First-principles data

| Formula | System | Method | Length of the V–Cl bond that is cleaved in the reaction [Å] | V-Cl Mayer bond order (bond broken by the reaction) | Length of the H–N bond that is cleaved in the reaction [Å] | H-N Mayer bond order (bond broken by the reaction) | r_V–N (bond formed during the reaction) [Å] | Vanadium-nitrogen bond order from Mayer analysis for the bond that the reaction forms |
|---|---|---|---|---|---|---|---|---|
| gas-phase complex formed between VCl4 and (CH3)3CNH2 before protolysis releases HCl and leaves V((CH3)3CNH)Cl3 | calculated as a doublet | ωB97X-D3(BJ) | 2.17 | 1.10 | 1.02 | 0.95 | 2.24 | 0.45 |